Calculated properties

* gas-phase reaction Hf(CH3)2Cp2 + cyclo[OSiH2OSiH2] → Hf(OSiH2OSiH2(cyclo[CHCHCHCHCH]))(CH3)2Cp, second reactant: a molecular model of a siloxane ring of two Si; surface modeled: silica: transition-state theory with Eckart tunneling on PBE0-D3(BJ)//ωB97X-D3(BJ) (remark: not checked against measurements) log₁₀ of the rate coefficient in cm³ molecule⁻¹ s⁻¹ at 100 °C in the high-pressure limit -24.3, log₁₀ of the rate coefficient in cm³ molecule⁻¹ s⁻¹ at 200 °C in the high-pressure limit -22.4, log₁₀ of the rate coefficient in cm³ molecule⁻¹ s⁻¹ at 300 °C in the high-pressure limit -21.1, log₁₀ of the rate coefficient in cm³ molecule⁻¹ s⁻¹ at 400 °C in the high-pressure limit -20.2
* interstitial C near the interfaces of SiO2 on 4H-SiC(0001) and (000-1), 0.9 Å into the amorphous SiO2 from interface 2, the C face, (000-1), of 4H-SiC against SiO2, bonded to 2 O + 1 Si at charge +1, bonded to 2 O + 2 Si at charge -2, Fermi level at the VBM of 4H-SiC, against graphite: HISS (remark: one site in one model; includes a wider rearrangement of the stack; the defect moves or rebonds away from this site; its depth differs with its charge; not checked against measurements) formation energy (q = -1) 6.06 eV
* zinc-blende Si0.5Ge0.5, v_Ge–v_Si pair, an ordered alloy, charge -1, spin 1/2, about C1 symmetry, nucleus: Si with 4 Ge at 2.39 to 2.43 Å, 5.88 Å from the atom with the most spin: PBEsol on HSE06 geometries (remark: the ground state is unsure; sensitive to the k-mesh) N↑ − N↓ in the atom's Voronoi cell 0.045 electrons
* rock salt ZnO with Li on 25% of the cation sites and Sc on 25% of the cation sites, stress-free, one quasi-random Zn24Li12Sc12O48 cell: r2SCAN meta-GGA (remark: not checked against measurements) a 4.290 Å
* a Si dangling bond (backed by three Si) near the interface of Si2N2O on Si(001), 1.0 Å into the Si from interface 2, total charge +1, reaction: Si-H + H on an anion → bare Si + H2: HSE06 hybrid DFT (remark: one path at one site in one model; the H2 is bound to the site; this method missed its lab check) energy of the initial state with respect to a lone neutral dangling bond, a free H2 molecule and a hole at the Si VBM -0.45 eV, transition-state energy relative to the isolated neutral dangling bond, gas-phase H2 and a hole at the Si valence-band maximum 0.35 eV, E_final − [E(isolated DB⁰) + E(H2, gas) + E(h⁺ at Si VBM)] 0.17 eV
* gaseous SiEt(NMe2)2, name: bis(dimethylamido)(ethyl)silicon: binary-encounter-Bethe (BEB) theory on Hartree-Fock orbitals with an ωB97M-V threshold (remark: not checked against measurements) maximum total electron-impact ionization cross section 24.2 Å², electron kinetic energy at the ionisation cross-section peak (E_peak) 74 eV
* 4H-silicon carbide, F_C–v_Si pair, on the hexagonal site of Si and the quasi-cubic site of C, net spin 2 μB at charge +1 and 1 μB at charge 0, in a metastable form at charge 0: r2SCAN meta-GGA (remark: such values missed their lab check) ΔE_rel at q = +1, initial geometry q = 0 0.32 eV, Huang–Rhys factor S for relaxation in charge state +1 from the geometry of charge state 0 4.9, effective vibrational energy ħΩ of the charge +1 state along the +1/0 configuration coordinate 55 meV, ΔE_rel at q = 0, initial geometry q = +1 0.32 eV, Huang–Rhys factor S for relaxation in charge state 0 from the geometry of charge state +1 4.6, effective vibrational energy ħΩ of the charge 0 state along the +1/0 configuration coordinate 59 meV
* (312) twin boundary in θ-CuAl2: r2SCAN + Landauer transport (remark: this method missed its lab check on pure metals' clean boundaries; may include another fault beside the boundary) RA product 0.769 fΩ m², mean probability of electron backscattering at the interface 42.5 %, Landauer conductance per unit area 0.5518 ×10¹⁵ S/m²
* clean TiN(100), reaction CH3S* → CH3* + S* at a full inhibitor layer of methanethiol (bound by MeSH → CH3S* + ½ H2; 6.2 per nm²), 1.78 nm² cell: RPBE//r2SCAN+rVV10 (remark: r2SCAN+rVV10 missed its lab check on layers' densities and losses; the products may lie far above their lowest places) energy of reaction to the adsorbed products 1.22 eV
* Mg/Mo co-substituted wurtzite GaN with cation-site fractions of 6.25% Mg and 2.08% Mo, stress-free, one quasi-random Ga44Mg3MoN48 cell: r2SCAN meta-GGA (remark: not checked against measurements) piezoelectrically stiffened longitudinal sound velocity along the c axis 7.89 km/s
* reaction [CoCl4(H2O)2]⁻ + Cl⁻ ⇌ [CoCl5(H2O)]²⁻ + H2O in aqueous solution: r2SCAN-D4/SMD//B3LYP-D4 with no outer waters (remark: the same calculation in ωB97M-V/SMD missed its lab check; the method's mean absolute error on like measurements is 8.8 log units; a closed shell was kept, though an open one is lower; a structure keeps a stray imaginary mode; a species may have a lower form) log₁₀ K_bind (25 °C) -1.0
* Si-N bond breaking by H2O (H3PO4-assisted, aqueous, Si3N4 cluster model Si(NH2)3-NH2), 3 further explicit waters, etchant at 1 mol/L, associative path: DLPNO-CCSD(T)/CBS//B3LYP-D4 plus ωB97M-V/SMD solvation (remark: this method missed its lab check; ωB97M-V's Si-N barriers are far below those from measured etch rates) effective activation Gibbs energy at 25 °C (maximum rise above the lowest preceding minimum, reactants included) 44.3 kJ mol⁻¹, log10(k_Eyring/s⁻¹) per bond at 25 °C with 1 mol/L etchant 5.0
* gaseous 1-C4F8⁺, doublet, cation of: octafluoro-1-butene: ωB97X-D3(BJ) lowest Hirshfeld spin population (N_α − N_β) on one C atom 0.01, maximum Hirshfeld N_α − N_β on one C atom 0.39
* gallium and fluorine co-doped monoclinic ZrO2 (P21/c) with cation-site and anion-site dopant fractions of 12.5% and 6.25% respectively, stress-free, one quasi-random Zr28Ga4O60F4 cell: DFT (PBEsol) (remark: not checked against measurements) ΔE relative to the polar Pca2_1 phase -41.7 meV per formula unit
* gaseous GaMeCl, name: chloro(methyl)gallium: ωB97M-V//ωB97X-D3(BJ) Ga-centred 4s character of the orbital holding the additional electron in the structurally relaxed anion 33 %, Ga-centred 4p character of the orbital holding the additional electron in the structurally relaxed anion 26 %, C-centred 2p character of the orbital holding the additional electron in the structurally relaxed anion 21 %, Cl-centred 3p character of the orbital holding the additional electron in the structurally relaxed anion 8 %, weight of the relaxed anion's excess-electron orbital outside the span of the occupied free-atom shells 6 %, √⟨r²⟩ of the excess-electron orbital at the anion's equilibrium structure 2.1 Å
* zirconium mononitride (ZrN) [#225], Cu diffusing by the vacancy mechanism, on Zr's site, paired with a vacancy of Zr: optB86b-vdW on r2SCAN geometries (remark: the same calculation in r2SCAN missed its lab check) diffusion activation energy at constant vacancy concentration 2.89 eV
* amorphous AlN, one H2 molecule, at one cell's bottleneck, in a ring of 4 Al and 4 N atoms, centred 1.72 Å from the nearest atom of the undisturbed glass, closest contact H to N 1.65 Å: r2SCAN on r2SCAN+rVV10 geometries (remark: not checked against measurements; a learned potential made the glass; for the intact gas, which may also react with the glass) permeation barrier (highest point on the lowest-barrier path through the glass, relative to the free gas) 3.01 eV, migration barrier from the lowest-energy site to the highest saddle point on the most favorable path through the glass 2.24 eV
* monoclinic gallia, Ta_Ga, on the 4i site with 6 O neighbours at a mean 2.00 Å: HSE06 hybrid DFT (remark: a lower state may be missing; spin-orbit coupling matters here, and is left out; less sure for a partly filled d or f shell; the host's gap may be too narrow) (2+/+) thermodynamic transition level above the valence band edge 3.83 eV, (2+/+) thermodynamic transition level below the conduction band edge 0.40 eV
* the gas-phase dissociative electron attachment e⁻ + InMe(NH3) → In(NH3) + CH3⁻: CCSD(T)//ωB97X-D3(BJ) (remark: not checked against measurements) 0 K thermochemical limit for the reaction 2.22 eV
* SiO2 on strained Si0.75Ge0.25(110) lattice-matched in plane to Si, Si atom (bonded to 3 O at 1.62 to 1.64 Å and 1 Si at 2.54 Å; 1.4 Å from the defect's centre; 2.2 Å into the amorphous SiO2 from the interface) at an O vacancy (charge 0; 0.9 Å into the amorphous SiO2 from the interface) in a stack: HSE06 ΔSCF (remark: atoms' shifts narrowly missed their lab check; one small model of the interface; the frozen core made Si's shifts 12% too large in test molecules; includes this model's interface dipole) Si 2p binding energy shift referenced to the average in the interior of defect-free Si0.75Ge0.25 2.85 eV
* dissociation of gaseous RhBr into Rh and Br atoms: PBE0-D3(BJ)//ωB97X-D3(BJ) (remark: not checked against measurements; includes a large, rough spin-orbit shift; a ground state's spin is unsure; an atom's spin-orbit lowering may be too small) BDE(0 K) 3.09 eV
* the fcc Rh(111) / CsCl-type RuAl(110) junction, listed from the bottom up, matched at 10:5 surface cells, strained by up to 2.5%, close-packed rows parallel: LAK + Landauer transport (remark: the same calculation in r2SCAN missed its lab check on sharp joins of pure metals; an idealized interface) RA product 1.05 fΩ m², electron reflection coefficient R (mean), bottom Rh side incidence 72.8 %, R̄ for electrons incident from the upper RuAl 54.9 %, Landauer conductance per unit area 0.6070 ×10¹⁵ S/m²
* single gas-phase pair of neutral He and As atoms, lowest electronic state found, relative to the separate atoms: scalar-relativistic Hartree-Fock (remark: not checked against measurements) interatomic potential energy U(r) at r = 0.07 Å 8025.0 eV, interatomic potential energy U(r) at r = 0.1 Å 4705.5 eV, interatomic potential energy U(r) at r = 0.125 Å 3283.7 eV, interatomic potential energy U(r) at r = 0.15 Å 2392.0 eV, interatomic potential energy U(r) at r = 0.2 Å 1369.0 eV, interatomic potential energy U(r) at r = 0.25 Å 843.6 eV
* beta-silicon nitride, Cr_Si, net spin 2 μB at charge 0 and 3 μB at charge -1: r2SCAN meta-GGA generalised configuration coordinate offset ΔQ between the 0 and -1 charge states 1.21 amu^½ Å, largest single-atom relaxation between charge states 0 and -1 0.12 Å